According to PBEsol on HSE06 geometries, B on Ge's site next to a vacancy of Ge in diamond-cubic Ge [Fd-3m] (at the measured lattice, charge 0, spin 1/2, about Cs symmetry, nucleus: Ge with 4 Ge at 2.45 to 2.46 Å, 4.09 Å from the atom with the most spin) (remark: sensitive to the k-mesh; rough, as it's sensitive to the k-mesh; the isotropic part lacks core polarization) has an isotropic hyperfine coupling A_iso of the ⁷³Ge nucleus of -13.7 MHz and a ⁷³Ge axial hyperfine parameter b (defined by A∥ = a + 2b) of -1.65 MHz.